Formula	Symmetry	Functional	Remark	Formation energy per atom [eV per atom]
hexagonal Hf2Mn3Ge	P6_3/mmc	r2SCAN	doubtful	-0.3
orthorhombic Mg4La2NiAu	Amm2	MACE-MPA-0 (machine-learned potential)	-	-0.4
monoclinic Al5As2Sb3	Cm	rev-vdW-DF2	doubtful: it includes the strain energy of another functional's geometry	-0.3
LaNbO4	Cmc21	MACE-MPA-0+D3(BJ) (machine-learned potential)	-	-3.3